Computed values

| Compound | Symmetry | System | Method | Remark | Result |
|---|---|---|---|---|---|
| Sr3Pd2Cu(101) surface | Pnma | - | RPBE | on (101), next to Cu, Pd and Sr | barrier to splitting gaseous N2 in RPBE 2.15 eV; energy of N2's fragments side by side in RPBE 1.24 eV; transition-state energy for splitting N2 in RPBE 2.149 eV |
| MnRu4Ga3(110) surface | Im-3m | - | RPBE | on the MnRu2Ga side of (110), next to Mn and Ru | barrier to splitting gaseous N2 in RPBE 1.51 eV; barrier to splitting adsorbed N2 in RPBE 2.05 eV; transition-state energy for splitting N2 in RPBE 1.505 eV; energy of N2's fragments side by side in RPBE -1.19 eV |
| Dy4Sb3Se(010) surface | Cmmm | - | RPBE | on the Dy2SbSe side of (010), next to Dy and Sb | barrier to splitting gaseous N2 in RPBE 2.69 eV; energy of N2's fragments side by side in RPBE 0.55 eV |
| beta-Ta3Ge(110) surface | - | - | RPBE | on (110), nearest to Ta | barrier to splitting gaseous N2 in RPBE 0.33 eV |
| hexagonal K3Bi | P63/mmc | (10-10) surface | RPBE | on (10−10), next to Bi and K | barrier to splitting gaseous N2 in RPBE 5.09 eV; energy of N2's fragments side by side in RPBE 3.90 eV; transition-state energy for splitting N2 in RPBE 5.088 eV |
| Zr10ReSb5(110) surface | I422 | - | RPBE | on the Zr side of (110), with the saddle 2.35 eV below the gas | barrier to splitting gaseous N2 in RPBE 0.00 eV |
| GdCo2Ni2B(111) surface | Cmm2 | - | RPBE | on the Gd side of (111), next to Co and Gd | barrier to splitting gaseous N2 in RPBE 0.78 eV |
| Ta2ZnGa5(112) surface | P-4m2 | - | RPBE | on (112), next to Ga, Ta and Zn | barrier to splitting gaseous N2 in RPBE 1.62 eV; barrier to splitting adsorbed N2 in RPBE 2.29 eV; transition-state energy for splitting N2 in RPBE 1.62 eV |